Calculated properties

We ran PET-OMAD-S (machine-learned potential) on a Se<sub>Te</sub> center in rhombohedral ordered YTe<sub>0.5</sub>S<sub>0.5</sub> (R3m) (1 in 13) and found that its substitution energy is -0.7 eV. We ran MS0 on an I<sub>Te</sub> center (site 1 of 5) in trigonal ordered Hf<sub>0.75</sub>Zr<sub>0.25</sub>Se<sub>0.75</sub>Te<sub>1.25</sub> (P3m1) (1 in 20) (remark: doubtful: it includes the strain energy of another functional's geometry) and found that its substitution energy is -0.1 eV. We ran LDA on a Nb<sub>Pt</sub> center in 1T-PtS<sub>2</sub> (P-3m1) (1 in 9) (remark: doubtful: it includes the strain energy of another functional's geometry) and found that its substitution energy is -0.5 eV. When an I<sub>S</sub> center in 1T-TiS<sub>2</sub> (P-3m1) (1 in 18) is calculated with PET-OMat-S+D3(BJ) (machine-learned potential), the substitution energy is 0.3 eV.